Compound; System; Method; Remark; Result
Ni at the (10-11)[1-210] symmetric tilt grain boundary in hcp Ru; substituting for Ru, 2.53 solute atoms per nm²; LAK + Landauer transport; "the same calculation in r2SCAN missed its lab check on pure metals' clean boundaries; may not be converged"; "increase in resistance-area product over the clean boundary 0.095 fΩ m²; RA 0.383 fΩ m²; ⟨R⟩, average electron reflection probability 38.4 %; Landauer conductance per unit area 1.002 ×10¹⁵ S/m²"
Σ3 (111) symmetric tilt grain boundary about the [1-10] axis in CsCl-type RuAl, with Co substituting for Ru; 3.24 solute atoms per nm²; LDA + Landauer transport; "the same calculation in r2SCAN missed its lab check on pure metals' clean boundaries; the functionals differ widely on the added resistance; what a magnetic solute adds depends strongly on the functional; the functionals differ on the solute's moment; may not be converged; its magnetic state is unsure"; "increase in resistance-area product over the clean boundary -0.3 fΩ m²; RA 1.19 fΩ m²; ⟨R⟩, average electron reflection probability 62.3 %; Landauer conductance per unit area 0.5226 ×10¹⁵ S/m²"
interstitial F impurity at the asymmetric Σ75 grain boundary (3 -4 0)/(2 -11 10) of bcc Mo, misorientation angle 52.2°; site ranked 3 of 129 from the most stable by a learned potential, 0.67 solute atoms per nm²; LAK + Landauer transport; the same calculation in r2SCAN missed its lab check on pure metals' clean boundaries; "increase in resistance-area product over the clean boundary 0.028 fΩ m²; RA 1.03 fΩ m²; mean reflection coefficient for electrons arriving from the (3 -4 0) grain 54.2 %; mean reflection coefficient for electrons arriving from the (2 -11 10) grain 53.5 %; Landauer conductance per unit area 0.5243 ×10¹⁵ S/m²"
Sn substituting for Ni at the Σ5 (310)[001] symmetric tilt grain boundary in CsCl-type NiAl; 3.86 solute atoms per nm²; LAK + Landauer transport; "the same calculation in r2SCAN missed its lab check on pure metals' clean boundaries; the solute changed the boundary's structure; may not be converged"; "increase in resistance-area product over the clean boundary 0.389 fΩ m²; RA 0.984 fΩ m²; ⟨R⟩, average electron reflection probability 49.5 %; Landauer conductance per unit area 0.5035 ×10¹⁵ S/m²"